At the r2SCAN+DMFT at 600 K with a fixed double counting, paramagnetic, with an assumed rate for phonons level, TiTa6MnFe8Sb8 in F-43m, #216 (double counting: fixed, bands: r2scan, kelvin: 600) (remark: with mostly assumed scattering) shows a DMFT-calculated specific electrical resistance at 600 K of 553 μΩ-cm and a paramagnetic DMFT Seebeck coefficient at 600 K of 114 μV K⁻¹.

According to r2SCAN+DMFT at 600 K, paramagnetic, with an assumed rate for phonons, CaIrO3 in Pnma (double counting: following, bands: r2scan, kelvin: 600) (remark: with mostly assumed scattering) has a DMFT-calculated specific electrical resistance at 600 K of 173 μΩ-cm.